DFT results

## H/ZrSi<sub>2</sub>(021) adatom layer (Si-terminated substrate, axes c < a < b), 0.92 nm² cell
optB88-vdW//rev-vdW-DF2 results
remark: not checked against measurements; at best metastable in rev-vdW-DF2
mean energy of formation per adsorbate from H<sub>2</sub>(g) at 21.8 per nm²: -0.08 eV

## Cu4/Ti(0001), unreacted with the surface
RPBE results
remark: the same calculation in r2SCAN+rVV10 missed its lab check; the slab's magnetism may be an artefact
energy of the heaped or upright form less the flat-lying form: 1.17 eV

## amorphous HfO<sub>2</sub> bearing 6.7 OH per nm², with adsorbed SiI<sub>4</sub>, coverage 0.84 per nm², reacted: split into SiI3 (on O) and I (on Hf), 1 I-Si bond opened
RPBE-D3//r²SCAN+rVV10 results
remark: not checked against measurements; one small patch, and a learned potential made the glass; other products may be lower
E<sub>ads</sub> for reactive adsorption from the gas phase (negative if exothermic): -1.93 eV

## Si–Ge bond oxidation in Si(GeH<sub>3</sub>)(OH)<sub>2</sub>-GeH<sub>3</sub> (SiGe cluster model) by aqueous H<sub>2</sub>SO<sub>5</sub>, 3 further explicit waters, etchant at 1 mol/L, its parts already together, one-step oxidation
ωB97M-V/SMD//B3LYP-D4 results
remark: this method missed its lab check
complexation free energy at 25 °C (reactant complex minus separated reactants): 11.5 kJ/mol
ΔG of the product complex vs. separated reactants (25 °C): -472.1 kJ/mol

## AlRu (space group Pm-3m), step along [1-11] on the (110) surface, unreconstructed, one layer high, from the vicinal (5 4 -1) surface with terraces 10.9 Å wide
r²SCAN+rVV10 on rescaled PBEsol geometries results
remark: this method missed its lab check; run without spin, though a magnetic state lies lower
step formation energy E<sub>step</sub> per unit cell along the step: 863 meV
step energy per unit length: 167.2 meV/Å

## N<sub>2</sub>OSi<sub>2</sub> (space group Cmc2<sub>1</sub>), O vacancy (V<sub>O</sub>), net spin 0 μB at charge +2 and 1 μB at charge +1
HSE06 + one-dimensional multiphonon theory results
remark: one charge is never the lowest (negative U); the repulsion is overstated; such values missed their lab check badly, and real capture can be far faster
σ<sub>p</sub>(T = 300 K) for direct multiphonon capture of a hole at a defect of charge +1: 1.2e-21 cm²
σ<sub>p</sub>(T = 150 K) for direct multiphonon capture of a hole at a defect of charge +1: 1.3e-23 cm²
σ<sub>p</sub>(T = 450 K) for direct multiphonon capture of a hole at a defect of charge +1: 9.8e-21 cm²
hole capture coefficient C<sub>p</sub> at 300 K by direct multiphonon capture, initial charge state +1: 9.3e-15 cm³/s
activation energy of the hole capture cross section near 300 K for charge state +1: 0.15 eV

## Mg<sub>2</sub>Rh (space group I4/mmm), (111) top surface, current in that plane and perpendicular to [1-10], single crystal with fully diffuse surfaces
r²SCAN + a Boltzmann size-effect model results
remark: not checked against measurements; its bulk resistivity comes from a calculation that missed its lab check
electrical resistivity as a 5 nm thin film at 295 K: 13.4 μΩ·cm
electrical resistivity as a 10 nm thin film at 295 K: 9.30 μΩ·cm
electrical resistivity as a 20 nm thin film at 295 K: 7.08 μΩ·cm

## clean Ru(0001) surface after uptake of 15.9 O atoms/nm², 0.76 nm² cell
r²SCAN+rVV10 results
total number of ruptured back bonds in the cell: 0.0

## NH<sub>2</sub>/NH-terminated β-Si<sub>3</sub>N<sub>4</sub>(0001) (6.0 NH<sub>2</sub> nm⁻², 6.0 NH nm⁻²), reaction N-Hf(NH2)2(NEtMe)* + NH3 → N-Hf(NH2)3* + HNEtMe (co-reactant's ligand exchange; following N-H* + Hf(NEtMe)4 → N-Hf(NEtMe)3* + HNEtMe and then N-Hf(NEtMe)3* + NH3 → N-Hf(NH2)(NEtMe)2* + HNEtMe and then N-Hf(NH2)(NEtMe)2* + NH3 → N-Hf(NH2)2(NEtMe)* + HNEtMe; the grafted Hf is bonded to one NH and one NH2 of the surface), 1.50 nm² cell
transition-state theory on ωB97M-V//r²SCAN+rVV10 results
remark: r2SCAN+rVV10 missed its lab check on barriers
log10 of the rate coefficient in s⁻¹ for crossing the barrier out of the adsorbed state at 300 °C: 5.6
log10 of the rate coefficient in s⁻¹ for crossing the barrier out of the adsorbed state at 400 °C: 6.6

## amorphous SiO2 with 4.1 OH per nm², etch step (*O)3Si(OH) + HF(g) + NH3(g) → (*O)2SiF(OH) + *OH + NH3(g) (HF breaking the Si-O back bond, with NH3 as the proton's relay), at a site where one Si atom starts bonded to O at 1.60, O at 1.63, O at 1.64, O at 1.64 Å, 1.45 nm² cell
ωB97M-V//r²SCAN+rVV10 results
remark: r2SCAN+rVV10 missed its lab check on barriers; a higher saddle may lie on the way; one patch of a glass that a learned potential made; one site of one small amorphous model; the saddle covers only a later part of the step; the saddle covers only part of the step; the surface is metastable, as it has a lower form
backward barrier from the adsorbed product state: 0.62 eV

## the aqueous cleavage of the Ge-S bond of GeH2(OH)-SGeH3 (a cluster model of GeS2) by water, 3 further explicit waters, in pure water, associative path
B3LYP-D4/C-PCM results
remark: this method missed its lab check; rough, as its top isn't a saddle
increase in Gibbs energy at 25 °C across the pair of points setting the barrier in ωB97M-V: 98.9 kJ/mol

## gaseous As(O)H, name: hydridooxoarsenic
ωB97M-V without VV10//ωB97X-D3(BJ) results
remark: not checked against measurements
isotropic static electronic polarizability: 4.88 Å^3